Computed values

Calculations on orthorhombic tungsten silicide (F222) (spin polarisation off) with r2SCAN meta-GGA yield a crystal density of 9.92 g cm⁻³, a crystal binding energy relative to isolated atoms of 6.05 eV atom⁻¹ and a total DOS at the Fermi energy of 0.063 per eV per atom. When WSi2 (MoSi2 type (C11b), I4/mmm) is measured, the density is 9.75 g/cm³ (X-ray density).